{"compound": "CH(O)CHCHCHCHCH ring adsorbed on Ru(0001)", "method": "rev-vdW-DF2", "shortest adsorbate-to-substrate O–Ru bond distance [Å]": 1.97, "shortest adsorbate-to-substrate C–Ru bond distance [Å]": 2.16, "intra-adsorbate O–C bond length [Å]": 1.42, "longest C-C bond length in the adsorbate [Å]": 1.52}